## PbZnSe₂ (R3m, No. 160)
GLLB-SC results
calculated smallest direct gap: 1.870 eV

## AlGaSe₅ (I-4, No. 82), at 0.5 GPa
MS0 results
calculated smallest direct gap: 2.189 eV